Computed values

Crystal & Space group & Case & Theory & Remark & Result \\
\hline
SnPO3F & P2_1/c, no. 14 & V_F defect & r2SCAN+rVV10 with HSE06 band edges & - & 0–0 transition energy for electron capture starting from charge state 0 2.23 eV; reorganisation energy λ for electron capture by a centre of charge 0 1.47 eV; mean energy of the phonons coupled to electron capture by a center of charge 0 68 meV; classical energy barrier to non-radiative electron capture by the defect in charge state 0 0.10 eV \\
LiYbAs & Pnma, no. 62 & (100) face, outermost layer Yb, subsurface Li & DFT-r2SCAN & - & surface energy 0.91 J/m² \\
AgScS2 & P-3m1 & self-trapped electron & DFT-r2SCAN & no self-trapped carrier was found & stabilisation energy of the self-trapped state 0.00 eV \\
Li8N2Te & I41md & Li vacancy, site 16c at 0.19 0.25 0.55 & r2SCAN with HSE06 band edges & further charges may be stable & no. of unpaired electrons for defect charge 0 1; no. of unpaired electrons for defect charge -1 0.00 \\
ilmenite MgTiO3 & - & Al_Mg defect, optimal growth conditions for forming the defect & r2SCAN with HSE06 band edges & further charges may be stable & formation energy for E_F in the middle of the band gap -1.12 eV \\
luzonite Ga0.75Al0.25As & - & O_As defect, optimal growth conditions for forming the defect & r2SCAN with HSE06 band edges & further charges may be stable & formation energy in the +1 charge state with the Fermi level at the valence band maximum 2.71 eV; formation energy in the 0 charge state with the Fermi level at the valence band maximum 3.81 eV; formation energy in the -1 charge state with the Fermi level at the valence band maximum 4.88 eV \\
Cu2HgSiTe3Se & Cm & F on Se's site & DFT-HSE06 & - & transition level ε(0/1+) measured from the VBM 0.70 eV; transition level ε(0/1+) measured down from the CBM 0.00 eV \\
AlPS4 & P-42c, no. 112 & S_i defect & r2SCAN+rVV10 with HSE06 band edges & - & zero-phonon line energy E_ZPL for capture of a hole by the defect with charge -2 2.50 eV; Franck–Condon shift for hole capture at charge -2 0.60 eV; avg. phonon energy (h⁺ capture at q = -2) 34 meV; HR factor S, lower limit (h⁺ capture, charge state -2) 17.7; classical barrier height E_b for nonradiative h⁺ capture at q = -2 1.52 eV; peak emission energy E_em for hole capture at charge -2 (if radiative) 1.91 eV \\
Ca3AsN & Pnma & O on N's site & DFT-HSE06 & further charges may be stable & transition level ε(0/1+) measured from the VBM 1.70 eV; transition level ε(0/1+) measured down from the CBM 0.00 eV \\
NbS3-HP & P2_1/m, no. 11 & (10-1) face, outermost layer S, subsurface 2 S & r2SCAN+rVV10 & - & surface energy 0.19 J/m² \\
TmCo4B & P6/mmm & (10-10) surface, ending in Tm2Co2 over CoB & DFT-r2SCAN & - & work function Φ 3.80 eV \\
Li2PtH6 & Fm-3m, no. 225 & H_i defect, equilibrated with the crystal's decomposition phases & r2SCAN with HSE06 band edges & - & formation energy in the +1 charge state with the Fermi level at the valence band maximum -1.22 eV; formation energy in the 0 charge state with the Fermi level at the valence band maximum 1.36 eV; formation energy in the -1 charge state with the Fermi level at the valence band maximum 5.03 eV \\
Mg2SiO4 & Fd-3m, no. 227 & Si_Mg defect & r2SCAN with HSE06 band edges & - & transition level ε(0/2+) measured from the VBM 5.12 eV; transition level ε(0/2+) measured down from the CBM 1.87 eV; transition level ε(1-/0) measured from the VBM 6.72 eV; transition level ε(1-/0) measured down from the CBM 0.27 eV \\
LaZn2PN4 & I-42m, no. 121 & (102) face, outermost layer N, subsurface N and LaZn2P, from the bulk band edges & DFT-r2SCAN & - & electron affinity χ 2.06 eV \\
CrWF6 & R-3 & (10-14) surface, ending in F over F and CrWF2, from the bulk band edges & r2SCAN+U & - & electron affinity χ 4.23 eV \\
FeWN2 & P6_3/mmc, no. 194 & (0001) face, outermost layer half a layer of Fe, subsurface N & DFT-r2SCAN & - & surface energy 2.19 J/m² \\